- V2Zr4C3 (No. 157): DFT-PBEsol (remark: without LO-TO splitting) maximum zone-center phonon frequency (no LO-TO splitting) 640 cm⁻¹
- Zn3RhZr3Ge2 (No. 189): DFT-PBEsol (remark: without LO-TO splitting) maximum zone-center phonon frequency (no LO-TO splitting) 256 cm⁻¹
- ZnIn2SnN4 (I-4), +6.75% shear strain between [100] and [001]: DFT-PBEsol (remark: doubtful: differences from other cells or methods may come from unequal k-meshes, smearings or other settings; without LO-TO splitting) maximum zone-center phonon frequency (no LO-TO splitting) 609 cm⁻¹
- Sc2GeSe (No. 166), +2.25% shear, axes [0001] and [1-100]: DFT (LDA) (remark: without LO-TO splitting) maximum zone-center phonon frequency (no LO-TO splitting) 273 cm⁻¹